Simulation summary

am-InGaZnO₄, Ga atom (with a share of the trapped electrons; neighbours O at 1.86, 1.88 and 1.97 Å; nearest metal Zn at 2.32 Å; 2.62 Å from the defect) at an O vacancy holding one H (charge -1; as H on metal; the missing O was bonded to 1 Ga and 2 Zn; nearest metals Zn at 1.9 Å, Ga at 2.0 Å, Zn at 2.1 Å, Ga at 2.6 Å and Zn at 2.9 Å) by HSE06 on r²SCAN geometries (remark: such values missed their lab check; a learned potential made the glass; metals trap two of the electrons, and in HSE06 such forms are almost never as stable as charge +1; includes a lasting rearrangement of the glass) → quadrupole coupling C_Q of ⁷¹Ga -26.0 MHz, field-gradient asymmetry η 0.83